Simulation summary

trigonal Ti₈Sn₂C₃N₃ (P3̄m1, trigonal) was studied in r²SCAN, where its principal EFG component Vzz at the Sn site equals -27.7 ×10²¹ V/m² and its Sn-site field-gradient asymmetry parameter equals 0.00.
Within r²SCAN, tetragonal Ta₂VFe₅B₂ (P4/mbm, tetragonal) is found to have a Fermi-level density of states g(EF) in the presence of SOC of 0.32 per eV per atom and a SOC-corrected cohesive energy of 5.79 eV atom⁻¹.
orthorhombic La₅Sn₂Si (Pbam, orthorhombic) was studied in r²SCAN, where its single-crystal elastic constant C11 equals 59.9 GPa, its single-crystal elastic constant C12 equals 29.6 GPa, its single-crystal elastic constant C13 equals 43.4 GPa, its single-crystal elastic constant C22 equals 80.5 GPa, its single-crystal elastic constant C23 equals 36.1 GPa and its single-crystal elastic constant C33 equals 83.2 GPa.
rhombohedral Li₃In₂(PO₄)₃ was studied in r²SCAN, where its me* (∥ ab) equals 0.59 m0 and its electron m* (∥ c) equals 0.56 m0.
tetragonal Hg₂AuAlSe₄ (I4̄2m, tetragonal) was studied in r2SCAN+rVV10, where its average volume per atom equals 26 Å³/atom.
Within r2SCAN+rVV10, tetragonal La₂YZrO (P4/mmm, tetragonal) is found to have a small-sphere absorption in water over the 400–700 nm range of 19 μm²/μm³ and a small-sphere absorption in water over the 700–1350 nm range of 4.1 μm²/μm³.
Within r²SCAN, hexagonal ZrPt₃Al₂ (P6₃/mmc, hexagonal) is found to have a shear modulus of 75.0 GPa, a Young's modulus of elasticity of 199 GPa, a Poisson's ratio (μ) of 0.32, a density ρ of 12.5 g/cc, a bulk modulus B of 188 GPa and a universal elastic anisotropy (AU) of 0.15.
Within r2SCAN+rVV10, Y6SnSb5 (C2/m) is found to have an Im ε_inter at ħω = 0.5 eV of 30, an Im ε_inter at ħω = 0.75 eV of 20, an Im ε_inter at ħω = 1 eV of 14, an Im ε_inter at ħω = 1.25 eV of 12, an Im ε_inter at ħω = 1.5 eV of 11 and an Im ε_inter at ħω = 2 eV of 8.6.
Within r2SCAN shifted to the HSE06 gap, triclinic US₂O₉ (P1̄, triclinic) is found to have a refractive index n at 8° from [010] (λ = 589 nm) of 1.66, a refractive index at 589 nm at 36° to the c axis of 1.68 and a principal refractive index at 589 nm (46° from a) of 1.76.
Within r2SCAN+U+rVV10, monoclinic Cr₂MoO₈ (Cm, monoclinic) is found to have a single-crystal elastic constant C46 of -2.2 GPa.
Within r²SCAN, tetragonal Li₂BaU₂S₇ (I4/mmm, tetragonal) is found to have an effective mass of electrons of 6.80 m0.
Within r²SCAN, orthorhombic CoNi₂Zn₃ (Cmmm, orthorhombic) is found to have a net magnetization of 0.2 μB per atom.
Within r²SCAN, rhombohedral W₂Cr₃Ge (R3̄m, rhombohedral) is found to have a heat of formation of 0.1 eV atom⁻¹.
Within HSE06, monoclinic Cu(O₂)F₃ (P2/m, monoclinic) is found to have a calculated min. direct gap of 0.88 eV.
tetragonal Y₂MgCu₂ (P4/mbm, tetragonal) was studied in r²SCAN (remark: metallic, and in good metals electrons carry most of the heat), where its κel at 300 K from the Wiedemann–Franz relation equals 16 W/(m K), its K/μ equals 5.18, its longitudinal sound velocity equals 4.02 km s⁻¹, its transverse sound velocity equals 1.58 km s⁻¹, its Debye sound velocity vD equals 1.79 km s⁻¹, its TD equals 191 K and its κph,min equals 0.51 W/(m K).
Within r2SCAN+U, trigonal CuMnRuO₆ (P3̄1c, trigonal) is found to have an average volume per atom of 10 Å³/atom.
triclinic Lu₂Cu(SO₄)₂(TeO₃)₂ (P1̄, triclinic) was studied in r²SCAN, where its Cu spin moment magnitude (with SOC) equals 0.69 μ_B.
Within r²SCAN, MoNi6Cu (P4/mmm) is found to have a net magnetization of 0.1 μB per atom.
Within r2SCAN+U, tetragonal NiAlTeO₆ (P4₂nm, tetragonal) is found to have a hole effective mass in the ab plane of 1.6 m0 and a hole eff. mass (c direction) of 3.9 m0.
Within r²SCAN, hexagonal Ni₄Sb₃As (P6̄m2, hexagonal) is found to have a free-carrier plasma energy without interband screening of 5.88 eV, a lowest of the three principal unscreened plasma energies of 4.88 eV, a lowest volume plasmon energy Ep of 17.71 eV, a LSPR quality factor −ε′/ε″ (λ = 633 nm) of 0.58, a solar absorptance of an opaque sample of 35 % and a T_vis of a 10 nm film of 34 %.
LiMgVF6 (P42nm) was studied in r2SCAN+U, where its magnitude of the Mg quadrupole coupling constant equals 3.34 MHz, its Mg NQR frequency ν_NQR (highest line) equals 0.995 MHz, its principal EFG component Vzz at the V site equals -9.28 ×10²¹ V/m², its V-site field-gradient asymmetry parameter equals 0.13, its magnitude of the V quadrupole coupling constant equals 11.7 MHz and its V NQR frequency ν_NQR (highest line) equals 2.50 MHz.
Within r²SCAN, Er3Pd7P4 (C2/m) (remark: metallic, and in good metals electrons carry most of the heat) is found to have a K/μ of 2.61, a longitudinal sound velocity of 4.74 km s⁻¹, a transverse sound velocity of 2.39 km s⁻¹, a Debye sound velocity vD of 2.68 km s⁻¹, a TD of 314 K and a κph,min of 0.82 W/(m K).
monoclinic MgZn(TeO₃)₂ (C2/c, monoclinic) was studied in r²SCAN, where its effective mass of electrons equals 1.30 m0.
cubic TlPuO₃ (Fd3̄m, cubic) was studied in r²SCAN, where its average volume per atom equals 18 Å³/atom.
monoclinic RbScSiO₄ (P2₁/m, monoclinic) was studied in r²SCAN, where its Rb 4p orbital occupancy per atom equals 6.0, its mean energy of the filled rubidium 4p states measured from the valence band edge equals -8.84 eV, its Sc 3d orbital occupancy per atom equals 1.2, its mean energy of the filled scandium 3d states measured from the valence band edge equals -2.52 eV, its Si 3p orbital occupancy per atom equals 0.9 and its mean energy of the filled silicon 3p states measured from the valence band edge equals -3.70 eV.
CaGa2Al4 (Cmmm) was studied in r²SCAN, where its real part of the dielectric constant at a wavelength of 633 nm equals -6.2 and its imaginary relative permittivity (2nk) at 633 nm equals 33.
Within r2SCAN shifted to the HSE06 gap, Tb2ZrSe5 (Pnma) is found to have a n (E ∥ a, λ = 589 nm) of 3.45, a refractive index along the b axis at 589 nm of 3.63 and a refractive index n in the crystallographic c direction at λ = 589 nm of 3.44.
orthorhombic Ba₂Pt₅Au₅ (Pmmm, orthorhombic) was studied in r²SCAN, where its Im ε_inter at ħω = 3 eV equals 12 and its Im ε_inter at ħω = 5 eV equals 5.5.
orthorhombic LaMg₃As₃ (Pnma, orthorhombic) was studied in r2SCAN shifted to the HSE06 gap, where its n (E ∥ a, λ = 589 nm) equals 4.17, its refractive index along the b axis at 589 nm equals 3.90 and its refractive index n in the crystallographic c direction at λ = 589 nm equals 3.95.
monoclinic RbSrAsS₄ (P2₁/m, monoclinic) was studied in r2SCAN+rVV10, where its ΔE_hull equals 0.0 meV atom⁻¹, its cohesion energy equals 3.81 eV atom⁻¹ and its density ρ equals 3.21 g/cc.
Within r²SCAN, tetragonal Sr₂TiPd₄Sb₃ (P4̄m2, tetragonal) is found to have a Ti spin moment magnitude (with SOC) of 0.95 μ_B and a total spin moment M_spin with spin–orbit coupling (SOC) of 1.25 μB per formula unit.
Within r2SCAN+U, monoclinic Na₂AlCrO₄ (P2/m, monoclinic) is found to have a net magnetization of 0.0 μB per atom.